SevenNet-0 (machine-learned potential) run on CdPbSSe (R3m), on the lattice of MgPbSSe finished: lowest optical phonon frequency at Γ (imaginary shown as negative) = 63.69 cm⁻¹
r2SCAN run on TiSiO4 (Cmmm) (remark: doubtful: two programs disagree under PBEsol) finished: lowest optical phonon frequency at Γ (imaginary shown as negative) = 153.6 cm⁻¹
PET-OMat-S+D3(BJ) (machine-learned potential) run on La2SSe2 (P-6m2, hexagonal) finished: lowest optical phonon frequency at Γ (imaginary shown as negative) = -58.48 cm⁻¹
PBE run on CuAlSSe (R3m, rhombohedral) finished: lowest optical phonon frequency at Γ (imaginary shown as negative) = 55.20 cm⁻¹
PET-OMAD-S+D3(BJ) (machine-learned potential) run on trigonal tellurium, [11-20] axis strained uniaxially by -0.8% (remark: doubtful) finished: lowest optical phonon frequency at Γ (imaginary shown as negative) = 47.03 cm⁻¹
PBEsol run on InGaZnO4 (R3m), +1.2% biaxial strain in the (0001) plane finished: lowest optical phonon frequency at Γ (imaginary shown as negative) = 87.27 cm⁻¹
Tersoff (force field) run on GeSi3 (P3m1), +3% biaxial strain in the (0001) plane finished: lowest optical phonon frequency at Γ (imaginary shown as negative) = 136.8 cm⁻¹
PBEsol run on ordered Cd0.5Hg0.5S (P-4m2, tetragonal) finished: lowest optical phonon frequency at Γ (imaginary shown as negative) = 34.00 cm⁻¹